DFT results

MgGeO3 (C2/m) by PBE (remark: doubtful) -> directionally averaged hole effective mass (harmonic mean) 1.313 mₑ
ZrGe2Si3N8 (Pm) by LDA -> directionally averaged hole effective mass (harmonic mean) 1.170 mₑ
MgCd4Se3Te2 (R3m) by PBE+D4 -> directionally averaged hole effective mass (harmonic mean) 0.211 mₑ
2H-PbI2 by LDA -> directionally averaged hole effective mass (harmonic mean) 0.904 mₑ
HfWO5 (Pmc21) by PBE+U (remark: doubtful) -> directionally averaged hole effective mass (harmonic mean) 2.846 mₑ
Ge4SeS3 (R3m) by LDA -> directionally averaged hole effective mass (harmonic mean) 0.385 mₑ
Sn2GeSe6 (P-31m) by r2SCAN -> directionally averaged hole effective mass (harmonic mean) 0.535 mₑ
Al4PAs2Sb (P3m1) by r2SCAN -> directionally averaged hole effective mass (harmonic mean) 0.289 mₑ